formula, system, method, remark, result
CH3C(CH2)N(a) → CH3C(CH)N(a) + H(a) on the Ni(111) facet, -, harmonic transition-state theory on optB88-vdW//rev-vdW-DF2, the same calculation in rev-vdW-DF2 missed its lab check on barriers, "log10 of the forward rate coefficient in s⁻¹ at 200 °C 7.7; log10 of the forward rate coefficient in s⁻¹ at 300 °C 8.7; log10 of the forward rate coefficient in s⁻¹ at 400 °C 9.4; log10 of the site-normalized backward rate constant in s⁻¹ at unit coverages, 300 °C 8.2"
the reaction CH3CNHCH* → CH3CNCH* + H* on Ir(111), -, harmonic transition-state theory on rev-vdW-DF2, this method missed its lab check on barriers, "log10 of the forward rate coefficient in s⁻¹ at 200 °C -5.2; log10 of the forward rate coefficient in s⁻¹ at 300 °C -2.0; log10 of the forward rate coefficient in s⁻¹ at 400 °C 0.3; log10 of the site-normalized backward rate constant in s⁻¹ at unit coverages, 300 °C 1.5"
Ta(HCl)(NH2)Cl3* → Ta(NH2)Cl3* + HCl* on the N-terminated ε-TaN(10-11) surface, -, harmonic transition-state theory on rev-vdW-DF2, "this method missed its lab check on barriers; freeing the products takes more than this barrier; no saddle, and the path may rise further; a reactant or product has no intact minimum", log10 of the forward rate coefficient in s⁻¹ at 200 °C 12.3; log10 of the forward rate coefficient in s⁻¹ at 300 °C 12.3; log10 of the forward rate coefficient in s⁻¹ at 400 °C 12.3
the reaction MoO2(NH3)Br* → MoO2(HBr)(NH2)* on Mo/N-terminated β-Mo2N(001), -, harmonic transition-state theory on RPBE//rev-vdW-DF2, "only an estimate, as no saddle converged", "log10 of the forward rate coefficient in s⁻¹ at 200 °C -25.4; log10 of the forward rate coefficient in s⁻¹ at 300 °C -18.5; log10 of the forward rate coefficient in s⁻¹ at 400 °C -13.6; log10 k_b(300 °C) in s⁻¹, backward reaction -6.9"
reaction Rh(CH2CHCHCH2)(Cp)* → Rh(CH2CHCHCH2)* + (Cp)* on Rh(111), -, harmonic transition-state theory on r2SCAN+rVV10//rev-vdW-DF2, the same calculation in rev-vdW-DF2 missed its lab check on barriers; the saddle has no imaginary mode on a rigid slab; the slab's lower magnetic state isn't used, "log10 of the forward rate coefficient in s⁻¹ at 200 °C 12.3; log10 of the forward rate coefficient in s⁻¹ at 300 °C 12.3; log10 of the forward rate coefficient in s⁻¹ at 400 °C 12.3; log10 of the site-normalized backward rate constant in s⁻¹ at unit coverages, 300 °C 6.5; log10 γ at 300 °C, γ = reaction probability per gas-surface collision 0.0"
the reaction CCN* → CN* + C* on Si-terminated IrSi(011) (axes b < a < c), -, harmonic transition-state theory on rev-vdW-DF2, this method missed its lab check on barriers, "log10 of the forward rate coefficient in s⁻¹ at 200 °C -4.0; log10 of the forward rate coefficient in s⁻¹ at 300 °C -1.0; log10 of the forward rate coefficient in s⁻¹ at 400 °C 1.1; log10 of the site-normalized backward rate constant in s⁻¹ at unit coverages, 300 °C 5.1"
the reaction CH3I* → CH3* + I* on Si-terminated CoSi2(111), -, harmonic transition-state theory on optB88-vdW//rev-vdW-DF2, the same calculation in rev-vdW-DF2 missed its lab check on barriers, "log10 of the forward rate coefficient in s⁻¹ at 200 °C 5.9; log10 of the forward rate coefficient in s⁻¹ at 300 °C 7.1; log10 of the forward rate coefficient in s⁻¹ at 400 °C 8.0; log10 of the site-normalized backward rate constant in s⁻¹ at unit coverages, 300 °C -5.6; log10 γ at 300 °C, γ = reaction probability per gas-surface collision -4.8"
the reaction Al(C2H5)Br2* → Al(C2H5)Br* + Br* on Al-terminated γ-TiAl(110), -, harmonic transition-state theory on r2SCAN+rVV10//rev-vdW-DF2, the same calculation in rev-vdW-DF2 missed its lab check on barriers; the slab's lower magnetic state isn't used, "log10 of the forward rate coefficient in s⁻¹ at 200 °C 11.3; log10 of the forward rate coefficient in s⁻¹ at 300 °C 11.5; log10 of the forward rate coefficient in s⁻¹ at 400 °C 11.6; log10 of the site-normalized backward rate constant in s⁻¹ at unit coverages, 300 °C 11.9; log10 γ at 300 °C, γ = reaction probability per gas-surface collision 0.0"
CCHCHCO* + O* -> CCCHCO* + OH* on W (110), -, harmonic transition-state theory on r2SCAN+rVV10//rev-vdW-DF2, "the same calculation in rev-vdW-DF2 missed its lab check on barriers; the barrier may be too low, as DFT didn't follow the whole path", "log10 of the forward rate constant in site⁻¹ s⁻¹ at 200 °C and unit coverages -10.3; log10 of the forward rate constant in site⁻¹ s⁻¹ at 300 °C and unit coverages -6.2; log10 of the forward rate constant in site⁻¹ s⁻¹ at 400 °C and unit coverages -3.2; log10 of the site-normalized backward rate constant in s⁻¹ at unit coverages, 300 °C 5.1"
CH2CCHCH* ⟶ CH2CCHC* + H* at the Si-terminated (011) facet of PtSi (lattice constants b < a < c), -, harmonic transition-state theory on RPBE//rev-vdW-DF2, -, "log10 of the forward rate coefficient in s⁻¹ at 200 °C -11.9; log10 of the forward rate coefficient in s⁻¹ at 300 °C -7.5; log10 of the forward rate coefficient in s⁻¹ at 400 °C -4.4; log10 of the site-normalized backward rate constant in s⁻¹ at unit coverages, 300 °C 2.3"
CH2CCHC(CH2)O(a) → CH2CCHCCH2(a) + O(a) on the Mo(111) facet, -, harmonic transition-state theory on RPBE//rev-vdW-DF2, -, "log10 of the forward rate coefficient in s⁻¹ at 200 °C 5.5; log10 of the forward rate coefficient in s⁻¹ at 300 °C 6.9; log10 of the forward rate coefficient in s⁻¹ at 400 °C 7.9; log10 of the site-normalized backward rate constant in s⁻¹ at unit coverages, 300 °C 1.9"
the reaction CH3OH* → CH2OH* + H* on Co/Si-terminated CoSi(100), -, harmonic transition-state theory on r2SCAN+rVV10//rev-vdW-DF2, the same calculation in rev-vdW-DF2 missed its lab check on barriers; the slab's lower magnetic state isn't used, "log10 of the forward rate coefficient in s⁻¹ at 200 °C 3.1; log10 of the forward rate coefficient in s⁻¹ at 300 °C 4.8; log10 of the forward rate coefficient in s⁻¹ at 400 °C 6.0; log10 of the site-normalized backward rate constant in s⁻¹ at unit coverages, 300 °C 7.8; log10 γ at 300 °C, γ = reaction probability per gas-surface collision -3.3"
the reaction AlH(hfac)* → AlH* + hfac* on Ru(0001), hfac: hexafluoroacetylacetonate, harmonic transition-state theory on optB88-vdW//rev-vdW-DF2, the same calculation in rev-vdW-DF2 missed its lab check on barriers, "log10 of the forward rate coefficient in s⁻¹ at 200 °C -0.1; log10 of the forward rate coefficient in s⁻¹ at 300 °C 2.3; log10 of the forward rate coefficient in s⁻¹ at 400 °C 4.0; log10 of the site-normalized backward rate constant in s⁻¹ at unit coverages, 300 °C 11.4"
the reaction CH2CH* → CH2C* + H* on Ni-terminated δ-Ni2Si(100) (axes b < a < c), -, harmonic transition-state theory on rev-vdW-DF2, this method missed its lab check on barriers, "log10 of the forward rate coefficient in s⁻¹ at 200 °C 5.2; log10 of the forward rate coefficient in s⁻¹ at 300 °C 6.7; log10 of the forward rate coefficient in s⁻¹ at 400 °C 7.7; log10 of the site-normalized backward rate constant in s⁻¹ at unit coverages, 300 °C 7.8"
reaction Al(C2H5)* + H* → Al* + C2H6* on Al-terminated θ-CuAl2(001), -, harmonic transition-state theory on RPBE//rev-vdW-DF2, a lower minimum lies just before the saddle, log10 of the forward rate constant in site⁻¹ s⁻¹ at 200 °C and unit coverages -1.7; log10 of the forward rate constant in site⁻¹ s⁻¹ at 300 °C and unit coverages 0.7; log10 of the forward rate constant in site⁻¹ s⁻¹ at 400 °C and unit coverages 2.5
the reaction COH* → CO* + H* on Si-terminated tetragonal MoSi2(112), -, harmonic transition-state theory on rev-vdW-DF2, this method missed its lab check on barriers, "log10 of the forward rate coefficient in s⁻¹ at 200 °C 5.6; log10 of the forward rate coefficient in s⁻¹ at 300 °C 6.9; log10 of the forward rate coefficient in s⁻¹ at 400 °C 7.8; log10 of the site-normalized backward rate constant in s⁻¹ at unit coverages, 300 °C 2.0"
"H atom transfer from adsorbed CH3CH(CH3)CH3 to the Si-terminated (112) surface of tetragonal WSi2, leaving CH3C(CH3)CH3*", -, harmonic transition-state theory on rev-vdW-DF2, this method missed its lab check on barriers, "log10 of the forward rate coefficient in s⁻¹ at 200 °C -0.9; log10 of the forward rate coefficient in s⁻¹ at 300 °C 1.3; log10 of the forward rate coefficient in s⁻¹ at 400 °C 2.9; log10 of the site-normalized backward rate constant in s⁻¹ at unit coverages, 300 °C -5.6; log10 γ at 300 °C, γ = reaction probability per gas-surface collision -10.7"
CH2NH2* dissociation to CHNH2* + H* over Si-terminated HfSi(210) (lattice constants b < c < a), -, harmonic transition-state theory on RPBE//rev-vdW-DF2, -, "log10 of the forward rate coefficient in s⁻¹ at 200 °C 4.9; log10 of the forward rate coefficient in s⁻¹ at 300 °C 6.3; log10 of the forward rate coefficient in s⁻¹ at 400 °C 7.3; log10 of the site-normalized backward rate constant in s⁻¹ at unit coverages, 300 °C 5.1"
splitting of CHC(C)O* into co-products CCO* and CH* on the (111) face of copper, -, harmonic transition-state theory on r2SCAN+rVV10//rev-vdW-DF2, "the same calculation in rev-vdW-DF2 missed its lab check on barriers; a lower path, on which other bonds change too, may exist", "log10 of the forward rate coefficient in s⁻¹ at 200 °C 6.7; log10 of the forward rate coefficient in s⁻¹ at 300 °C 7.9; log10 of the forward rate coefficient in s⁻¹ at 400 °C 8.7; log10 of the site-normalized backward rate constant in s⁻¹ at unit coverages, 300 °C -0.4"
the reaction Ti(NH2)I* → TiI* + NH2* on N/Ti-terminated TiN(100), -, harmonic transition-state theory on rev-vdW-DF2, this method missed its lab check on barriers, "log10 of the forward rate coefficient in s⁻¹ at 200 °C -8.3; log10 of the forward rate coefficient in s⁻¹ at 300 °C -4.6; log10 of the forward rate coefficient in s⁻¹ at 400 °C -2.0; log10 of the site-normalized backward rate constant in s⁻¹ at unit coverages, 300 °C 11.0"
"CCC(a) → C2(a) + C(a), Al3Ti(110), Al termination", -, harmonic transition-state theory on r2SCAN+rVV10//rev-vdW-DF2, "the same calculation in rev-vdW-DF2 missed its lab check on barriers; the surface itself rearranges; the barrier may be too low, as DFT didn't follow the whole path", "log10 of the forward rate coefficient in s⁻¹ at 200 °C -14.0; log10 of the forward rate coefficient in s⁻¹ at 300 °C -9.2; log10 of the forward rate coefficient in s⁻¹ at 400 °C -5.9; log10 of the site-normalized backward rate constant in s⁻¹ at unit coverages, 300 °C 5.1"
SiClF* → SiCl* + F* on the Si-terminated Mo3Si(110) surface, -, harmonic transition-state theory on rev-vdW-DF2, this method missed its lab check on barriers, "log10 of the forward rate coefficient in s⁻¹ at 200 °C 5.6; log10 of the forward rate coefficient in s⁻¹ at 300 °C 6.8; log10 of the forward rate coefficient in s⁻¹ at 400 °C 7.7; log10 of the site-normalized backward rate constant in s⁻¹ at unit coverages, 300 °C 7.6"
SiH3(ads) → SiH2(ads) + H(ads) on Si-terminated C54-phase TiSi2(111), -, harmonic transition-state theory on optB88-vdW//rev-vdW-DF2, the same calculation in rev-vdW-DF2 missed its lab check on barriers, "log10 of the forward rate coefficient in s⁻¹ at 200 °C 10.7; log10 of the forward rate coefficient in s⁻¹ at 300 °C 11.0; log10 of the forward rate coefficient in s⁻¹ at 400 °C 11.3; log10 of the site-normalized backward rate constant in s⁻¹ at unit coverages, 300 °C 9.5"
reaction Al(CH3CH(CH2)CH3)(EtCp)* → Al(EtCp)* + CH3CH(CH2)CH3* on Al/Ni-terminated NiAl(110), -, harmonic transition-state theory on RPBE//rev-vdW-DF2, -, "log10 of the forward rate coefficient in s⁻¹ at 200 °C 7.9; log10 of the forward rate coefficient in s⁻¹ at 300 °C 8.6; log10 of the forward rate coefficient in s⁻¹ at 400 °C 9.2; log10 of the site-normalized backward rate constant in s⁻¹ at unit coverages, 300 °C 6.5"
the reaction Al(CH3CH(CH2)CH3)3Cl* + RuCl3* → Al(CH3CH(CH2)CH3)2Cl* + Ru(CH3CH(CH2)CH3)Cl3* on Al-terminated RuAl(100), -, harmonic transition-state theory on optB88-vdW//rev-vdW-DF2, "the same calculation in rev-vdW-DF2 missed its lab check on barriers; a bond is so stretched that an adsorbate may be little more than its pieces; the barrier may be far too high, as the path may not begin at the reactant's lowest pose; only an estimate, as no saddle converged", log10 of the forward rate constant in site⁻¹ s⁻¹ at 200 °C and unit coverages 1.6; log10 of the forward rate constant in site⁻¹ s⁻¹ at 300 °C and unit coverages 3.3; log10 of the forward rate constant in site⁻¹ s⁻¹ at 400 °C and unit coverages 4.6
reaction SiCl* → Cl* + Si* on Si/Ti-terminated Ti5Si3(0001), -, harmonic transition-state theory on rev-vdW-DF2, "this method missed its lab check on barriers; the program warned about an electronic state; the barrier may be too low, as DFT didn't follow the whole path", "log10 of the forward rate coefficient in s⁻¹ at 200 °C 11.9; log10 of the forward rate coefficient in s⁻¹ at 300 °C 12.0; log10 of the forward rate coefficient in s⁻¹ at 400 °C 12.0; log10 of the site-normalized backward rate constant in s⁻¹ at unit coverages, 300 °C -0.1"